Simulation summary

compound & symmetry & system & functional & remark & result \\
\hline
InGaZnO4 & - & recoiling O atom, layered, Ga/Zn-ordered structure, axes b < a < c, bonded to 2 Ga and 2 Zn, 182-atom cell at 0 K, kicked about 3° off [010], 33° from pointing at a bonded neighbour, on a line that passes 0.2 Å from the O atom 3.3 Å ahead & r2SCAN molecular dynamics & may be off, as a trajectory didn't conserve energy well & maximum PKA displacement at a recoil energy of 17.2 eV 3.85 Å \\
aluminum fluoride & - & F PKA, α-AlF$_3$ lattice, atom bound to 2 Al, 176-atom simulation cell, 0 K, knock-on along [-0.58 -0.37 0.94 1], 82° from the nearest bond direction, trajectory line passing 0.9 Å from the F atom 2.8 Å in front & r2SCAN molecular dynamics & - & maximum PKA displacement at a recoil energy of 11.9 eV 1.98 Å; maximum PKA displacement at a recoil energy of 14.3 eV 2.33 Å; maximum PKA displacement at a recoil energy of 17.2 eV 2.72 Å; maximum PKA displacement at a recoil energy of 18.8 eV 3.12 Å; maximum PKA displacement at a recoil energy of 20.6 eV 3.67 Å \\
SiC & P63mc & recoiling Si atom, 4H polytype, on one of the polytype's inequivalent sites, bonded to 4 C, 192-atom cell at 0 K, kicked along [1 -0.61 -0.39 0.7], 33° from pointing at a bonded neighbour, on a line that passes 0.7 Å from the Si atom 3.0 Å ahead & r2SCAN molecular dynamics & - & maximum PKA displacement at a recoil energy of 88.7 eV 3.21 Å \\
magnesium oxide & #225 & Mg PKA, 184-atom simulation box at 0 K, 6 bonded O neighbours, impulse along [-1 -0.88 -0.23] at 42° to the direction towards one of them, Mg atom 2.9 Å forward along the recoil axis and 0.6 Å off it & r2SCAN molecular dynamics & - & maximum PKA displacement at a recoil energy of 11.9 eV 1.45 Å; maximum PKA displacement at a recoil energy of 14.3 eV 1.63 Å; maximum PKA displacement at a recoil energy of 17.2 eV 1.81 Å; maximum PKA displacement at a recoil energy of 20.6 eV 1.97 Å; maximum PKA displacement at a recoil energy of 24.8 eV 2.13 Å; maximum PKA displacement at a recoil energy of 29.7 eV 2.27 Å \\